DFT results

Within r2SCAN+rVV10, Ca3TeSe2 [P-3m1] (at 600 K) is found to have a cubic-to-harmonic force ratio in percent at classical thermal displacements of 27, a percentage of the inverse lifetime of heat-carrying phonons due to four-phonon collisions of 16 and a percentage of lattice thermal conductivity from wave-like tunnelling of 5.
Conduction-band electrons in AgInSSe [I2₁2₁2₁, no. 24] was studied in r2SCAN with spin–orbit coupling (remark: The undoped crystal's own electrons and holes change the coefficient by 10 μV/K or more up to 10¹⁸ per cm³ at 900 K, and the second set's often at heavier doping and lower temperature too. Those values hang on the gap, and on giving electrons and holes the same relaxation time. r2SCAN usually makes a gap too narrow. HSE06 gives these bands a gap of 1.23 eV), where its max. power factor/τ (T = 300 K) equals 1.2 ×10¹⁰ W/(m K² s), its max. power factor/τ (T = 600 K) equals 3.4 ×10¹⁰ W/(m K² s) and its max. power factor/τ (T = 900 K) equals 6.2 ×10¹⁰ W/(m K² s).
Within DFT (r2SCAN), GaCrSe3 [Pnma] is found to have a root-mean-square displacement of selenium atoms along a at 298 K of 0.103 Å, a root-mean-square displacement of selenium atoms along b at 298 K of 0.094 Å and an rms displacement of Se along c at 298 K of 0.102 Å.
Within r2SCAN+U, tavorite lithium iron hydroxyphosphate (T/K = 300) is found to have an intragrain lattice thermal conductivity along a for a grain size of 100 nm of 4.2 W/mK, an intragranular κ_lat along the b axis (grain size 100 nm) of 4.8 W/mK and a c-axis κ_ph within one 100 nm crystallite of 4.1 W/mK.
Within r2SCAN+rVV10 and r2SCAN, In₂SiTe [I-42d, no. 122] is found to have a dimensionless Fröhlich coupling strength for electrons of 0.116, an electron polaron binding energy E_p of 2.4 meV, a polaron-renormalized electron effective mass of 0.063 mₑ, a valence-band Fröhlich constant of 0.266, a binding energy of the hole polaron of 5.5 meV and a polaron-renormalized hole effective mass of 0.31 mₑ.
Within HSE06 with spin–orbit coupling, conduction-band electrons in strontium indium aluminum telluride SrInAlTe₄ [P4/nbm, no. 125] is found to have a Seebeck coefficient S at T = 900 K and doping concentration 1e+18 cm⁻³ of -492 uV/K, a Seebeck coefficient S at T = 900 K and doping concentration 1e+19 cm⁻³ of -300 uV/K and a Seebeck coefficient S at T = 900 K and doping concentration 1e+20 cm⁻³ of -148 uV/K.
the copper gallium tin selenide CuGaSnSe₄ [I-4, no. 82] (T/K = 300) was studied in r2SCAN+rVV10, where its cubic-to-harmonic force ratio in percent at classical thermal displacements equals 20, its percentage of the inverse lifetime of heat-carrying phonons due to four-phonon collisions equals 10 and its percentage of lattice thermal conductivity from wave-like tunnelling equals 1.
LiLuSiO4 [Pnma] was studied in DFT (r2SCAN), where its Li RMS displacement per axis at 0 K equals 0.101 Å, its Lu RMS displacement per axis at 0 K equals 0.030 Å, its Si RMS displacement per axis at 0 K equals 0.041 Å and its O RMS displacement per axis at 0 K equals 0.056 Å.
Within r2SCAN with spin–orbit coupling, mobile holes (h⁺) in CdCu₂Se₂SnTe₂ [Fmm2, no. 42] (remark: The undoped crystal's own electrons and holes change the coefficient by 10 μV/K or more up to 10¹⁹ per cm³ at 300 K, up to 10²⁰ at 600 K and up to 10²⁰ at 900 K, and the second set's often at heavier doping and lower temperature too. Those values, of which some even have their sign reversed, hang on the overlap, and on giving electrons and holes the same relaxation time. r2SCAN can close a real gap. HSE06 gives these bands a gap of 0.39 eV) is found to have a peak thermoelectric power factor per relaxation time at room temperature for a thermopower magnitude of 100 μV/K or more of 4.1 ×10¹⁰ W/(m K² s) and a peak thermoelectric power factor per relaxation time at 600 K for a thermopower magnitude of 100 μV/K or more of 25 ×10¹⁰ W/(m K² s).
CoMn₂O₄Si [Cm, no. 8] (T/K = 600) was studied in r2SCAN+U, where its frequency ω at which the normalized cumulative κ_L of 100 nm grains reaches 50% equals 62 cm^-1 and its frequency ω at which the normalized cumulative κ_L of 100 nm grains reaches 90% equals 184 cm^-1.
ClLaSe [Pnma, no. 62] was studied in r2SCAN and r2SCAN+rVV10, where its static dielectric constant equals 17.4.
SrEr2O4 [Pnma] (at 600 K) was studied in DFT (r2SCAN), where its frequency ω at which the normalized cumulative κ_L of 100 nm grains reaches 50% equals 74 cm^-1 and its frequency ω at which the normalized cumulative κ_L of 100 nm grains reaches 90% equals 163 cm^-1.